First-principles data

Crystal & Symmetry & System & Theory & Remark & Result \\
\hline
TaV5W6 & Immm & (001) surface, 6.5 Å film & DFT (r2SCAN) & - & density of states within about 0.2 eV of the Fermi level 1.050 states/eV per atom \\
WPt2 & Immm & (010) surface, 7.9 Å film & mTASK & - & density of states within about 0.2 eV of the Fermi level 0.668 states/eV per atom \\
cubic TmPd2Sn(110) surface & Fm-3m & 4.7 Å film & PBEsol+SOC & - & density of states within about 0.2 eV of the Fermi level 2.694 states/eV per atom; largest spin moment on one atom 1.113 μB; largest orbital moment on one atom, in size 2.110 μB \\
Ag$_{4}$Cu$_{5}$ & P$\bar{1}$ & - & DFT (r2SCAN) & - & density of states within about 0.2 eV of the Fermi level 0.269 states/eV per atom \\
TiCo$_{2}$Si & - & (110) film, thickness of about 8 Å, with substitution of the outermost Co by Rh & hybrid DFT (HSE06) & doubtful & density of states within about 0.2 eV of the Fermi level 0.260 states/eV per atom; largest spin moment on one atom 1.537 μB \\
TiTa & P4/nmm & (100) surface, 4.9 Å film & hybrid DFT (HSE06) & - & density of states within about 0.2 eV of the Fermi level 0.910 states/eV per atom \\
MgPd$_{8}$ & I4/mmm & (100) slab, film 4.1 angstroms in thickness & DFT (r2SCAN) & - & density of states within about 0.2 eV of the Fermi level 1.788 states/eV per atom \\
Sr3MgIn2 & P4/mmm & (110) surface, 11.5 Å film & DFT (r2SCAN) & doubtful & density of states within about 0.2 eV of the Fermi level 0.734 states/eV per atom \\
CoNi & - & (001) film, film thickness ca. 8 Å, Miller–Bravais indices {10-11} in the hexagonal parent, Ir substitution at the outermost Co positions & vdW-DF & - & density of states within about 0.2 eV of the Fermi level 1.205 states/eV per atom; spin polarisation near the Fermi level -48.86 %; largest spin moment on one atom 1.735 μB \\
Ti$_{3}$Fe$_{2}$Ga & P4/mmm & (110) slab, film 4.1 angstroms in thickness & optB88-vdW & - & density of states within about 0.2 eV of the Fermi level 0.824 states/eV per atom \\
Ir$_{3}$Rh$_{5}$ & P4/mmm & (110) slab, film 9.5 angstroms in thickness & hybrid DFT (HSE06) & doubtful & density of states within about 0.2 eV of the Fermi level 0.857 states/eV per atom \\
Ti3Fe2Pd & P4/mmm & (110) surface, 4.1 Å film & r2SCAN+rVV10 & - & density of states within about 0.2 eV of the Fermi level 0.860 states/eV per atom \\
BaYb$_{2}$NiO$_{5}$ & - & (100) film, thickness of about 7 Å, with substitution of the outermost Ni by Mn & PBEsol+SOC & doubtful; 4f moments left out & density of states within about 0.2 eV of the Fermi level 0.418 states/eV per atom; largest spin moment on one atom 3.275 μB; largest orbital moment on one atom, in size 0.044 μB \\
BaZn2Al & R3m & (11-20) surface, 8.7 Å film & DFT-PBEsol & doubtful & density of states within about 0.2 eV of the Fermi level 0.519 states/eV per atom \\
Mn2NiAl3 & P4/mmm & (110) surface, 7.8 Å film & HISS & - & density of states within about 0.2 eV of the Fermi level 0.294 states/eV per atom; spin polarisation near the Fermi level -13.03 %; largest spin moment on one atom 4.235 μB \\
hcp Ba & P63/mmc & (10-10) surface, 3.8 Å film & TM & - & density of states within about 0.2 eV of the Fermi level 2.945 states/eV per atom \\